{"compound": "4H-barium manganese trioxide", "system": "+3% biaxial strain in the (11-20) plane", "method": "LDA+U", "remark": "not the ground state", "net spin moment [μB per atom]": 0.60}
{"compound": "HgZn3Se4", "space_group": "Cm, monoclinic", "method": "GGA-PBE", "harmonic average of the effective mass of holes over crystal directions [m₀]": 0.161}
{"compound": "Ti4GeC3", "space_group": "P-43m", "method": "GGA-PBE", "formation energy [eV atom⁻¹]": 0.01}
{"compound": "TaCuAl10", "space_group": "R-3, rhombohedral", "system": "-2% uniaxial strain along [0001]", "method": "GGA-PBEsol", "average strain perpendicular to the loading direction [%]": 0.696}